Computed values

amorphous InGaZnO4, O atom (neighbours Zn at 1.89 Å (which has 4 O), Zn at 1.90 Å (4 O), In at 2.08 Å (5 O); 3.85 Å from the defect) at an O vacancy holding one H (charge -1; as H on metal; the missing O was bonded to 3 In and 1 Ga; nearest metals Ga at 2.0 Å, Ga at 2.2 Å, In at 2.3 Å, In at 2.3 Å and In at 2.9 Å); r2SCAN meta-GGA (remark: such values missed their lab check; a learned potential made the glass; metals trap two of the electrons, and in HSE06 such forms are almost never as stable as charge +1; includes a lasting rearrangement of the glass); quadrupole coupling C_Q of ¹⁷O 5.62 MHz; field-gradient asymmetry η 0.37